An H atom (neighbours In at 1.70 Å (which has 5 O); nearest O at 2.17 and 2.64 Å) at interstitial H (charge -1; as H on metal; nearest metals In at 1.7 Å, Ga at 2.5 Å, Ga at 3.1 Å, Ga at 3.1 Å and In at 3.2 Å) in amorphous multicomponent oxide with In, Ga and Zn cations in a mole ratio of 1:2:1 was studied in HSE06 on r2SCAN geometries (remark: such values missed their lab check, which had only other elements; a learned potential made the glass; usually not the lowest form at this charge), where its electric quadrupole coupling constant C_Q of the ²H nucleus equals 0.066 MHz and its electric field gradient asymmetry parameter equals 0.09.
Within rev-vdW-DF2, the reaction Ru(hfac)2(CO)2* → Ru(hfac)2(CO)* + CO* on Ru(0001) precovered with 13.2 Al per nm² (1.59 nm² cell, hfac: hexafluoroacetylacetonate) (remark: the surface itself rearranges; the search may have missed a lower arrangement of the layer) is found to have a d$_{TS}$(Ru-C), breaking bond of 2.66 Å, a ν‡ (magnitude of the imaginary frequency, fixed slab) of 30 1/cm, a net Bader charge of the adsorbate at the transition state of -3.95 e and a ZPE correction to E$_{a}$,fwd of -0.01 eV.